Simulation summary

DFT-r2SCAN predicts that SrNb(PO<sub>4</sub>)<sub>2</sub> [C2/m] has a m<sub>e</sub>* of 6.20 m₀.

r²SCAN+rVV10 gives KCeMnTe<sub>3</sub> [Cmcm] a m<sub>e</sub>* of 28.00 m₀.

r²SCAN+U predicts that ZnNiTe<sub>3</sub>O<sub>8</sub> [C2] has a m<sub>e</sub>* of 3.10 m₀.

r²SCAN+U predicts that CaBiNiO<sub>5</sub> [P2<sub>1</sub>/c] has a m<sub>e</sub>* of 3.30 m₀.

r²SCAN+U gives TlBe<sub>2</sub>WF<sub>8</sub> [R-3] a m<sub>e</sub>* of 0.66 m₀.

DFT-r2SCAN gives Ba3VO6 [Cmc21] a m<sub>e</sub>* of 0.98 m₀.

r²SCAN+rVV10 predicts that BaAgBiSe<sub>3</sub> [P2<sub>1</sub>/m] has a m<sub>e</sub>* of 0.33 m₀.

r²SCAN+rVV10 predicts that C<sub>9</sub>H<sub>7</sub>NS [P2<sub>1</sub>2<sub>1</sub>2<sub>1</sub>] has a m<sub>e</sub>* of 5.40 m₀.

DFT-r2SCAN gives CuZnAuF<sub>6</sub> [C2/c] a m<sub>e</sub>* of 7.90 m₀.

r²SCAN+U predicts that ZnFeGeO<sub>4</sub> [P4<sub>1</sub>22] has a m<sub>e</sub>* of 0.34 m₀.

r²SCAN+U predicts that clinopyroxene LiCrGe<sub>2</sub>O<sub>6</sub> [P2<sub>1</sub>/c] has a m<sub>e</sub>* of 2.90 m₀.

r²SCAN+rVV10 gives SiBr<sub>4</sub> [P2<sub>1</sub>/c] a m<sub>e</sub>* of 0.98 m₀.

DFT-r2SCAN gives ordered Ga<sub>0.5</sub>Al<sub>0.5</sub>P [P-4m2] a m<sub>e</sub>* of 0.52 m₀.

r²SCAN+rVV10 predicts that Cd<sub>2</sub>SiTe<sub>4</sub> [I-42m] has a m<sub>e</sub>* of 0.86 m₀.

r²SCAN+rVV10 predicts that C<sub>10</sub>H<sub>12</sub>O<sub>4</sub>N<sub>2</sub> [P-1] has a m<sub>e</sub>* of 4.10 m₀.

DFT-r2SCAN predicts that Ba<sub>3</sub>NdIrO<sub>6</sub> [R-3c] has a m<sub>e</sub>* of 0.99 m₀.